Calculated properties

Formula & Case & Functional & Remark & Result \\
\hline
an extra La atom in organosilicate glass (SiCOH) with two methyl groups to three Si & charge 0, mean over cells' lowest sites & DD-PBE0 on r2SCAN geometries & not checked against measurements; the glass is a bond-switching model & solution energy relative to a free La atom -2.42 eV \\
underdense amorphous InGaZnO$_4$ of density 5.53 g/cm³ & O atom (bonded to 2 In and 1 Ga; 2.87 Å from the defect) at interstitial H (charge -1; as a hydroxyl; nearest metals Ga at 2.6 Å, Ga at 2.7 Å, Zn at 2.8 Å, In at 2.9 Å and In at 3.0 Å) & r²SCAN & such values missed their lab check; a learned potential made the glass; metals trap two of the electrons, and in HSE06 such forms are almost never as stable as charge +1; includes a lasting rearrangement of the glass & ¹⁷O quadrupole coupling C_Q (eQV_zz/h) 4.91 MHz; asymmetry parameter of the nuclear quadrupole interaction 0.47 \\
I-adsorbed Al(110) (θ = 13.3 I/nm², initially adsorbate-free surface) & 0.90 nm² supercell & r2SCAN+rVV10 & a rebuilt layer, which a real surface needn't reach & mean Bader charge before the modification, lifted surface Al bonded to 3 I of the added atoms -0.07 e; Bader charge after modification (mean), lifted surface Al bonded to 3 added I 1.02 e; initial (pre-modification) average length of the surviving Al–Al back bonds of a lifted surface Al that gains 3 I from the added atoms 2.822 Å; final (post-modification) average length of the surviving Al–Al back bonds of a lifted surface Al that has gained 3 I from the added atoms 2.644 Å \\
C$_2$H$_6$* dissociation to C$_2$H$_5$* + H* on the TiN(100) surface exposing both N and Ti & - & optB88-vdW//rev-vdW-DF2 & the same calculation in rev-vdW-DF2 missed its lab check & activation energy from the adsorbed reactant 1.51 eV; transition-state energy relative to the gas-phase reactant 1.18 eV \\